Crystal	Space group	Method	Result
In4Rh5Sc	P4/mmm	DFT (r2SCAN)	In 5p electron count per atom (filled states) 2.0; centroid of the occupied In 5p PDOS (EF = 0) -4.18 eV
C14H16N6NiO4S2	P-1	r2SCAN+rVV10	Ni 3d electron count per atom (filled states) 8.2; Ni 3d-band center vs. VBM (occupied states) -1.46 eV; C 2p electron count per atom (filled states) 2.5; C 2p-band center vs. VBM (occupied states) -5.35 eV; O 2p electron count per atom (filled states) 4.9; O 2p-band center vs. VBM (occupied states) -4.23 eV